Computed values

Crystal  Symmetry  Case  Theory  Remark  Result
ZrTiTe4  P2/m  -  PBE+D3(BJ)  -  mean spacing of the layers 6.426 Å
perovskite YTiO3(001)  -  10.4 Å thick film  LDA  -  work function 3.3 eV
GaAl4AsSb4  P1  -  PBE  doubtful: it relaxed to a cell whose proportions differ from the given one's by over 8%  lowest optical phonon at the zone centre (negative if imaginary) 50.77 cm⁻¹; mean electronic relative permittivity 13.27; long-wavelength refractive index (mean over directions) 3.643
AlBP2  Cm  (010) surface, 8.3 Å film  WC  -  density of states at the Fermi level 0.352 states/eV per atom
Hf7TiC4N4  Pmm2  neutral N_i center, cell size N_atoms = 32  PBE  -  largest shift of a host atom 0.359 Å
LiF  I4/mmm  Hg_Li center, (001)-oriented, in-plane biaxial strain of +0.5%, 1 of 16 sites doped  LDA  -  net spin moment of the cell 0.987 μB; largest spin moment on one atom 0.421 μB
GeSi5  Pm  -  PBEsol  -  energy of formation 0.0 eV per atom
Sn2GeSi3N8  Pm  -  PBEsol  -  mean electron mass 0.32 electron masses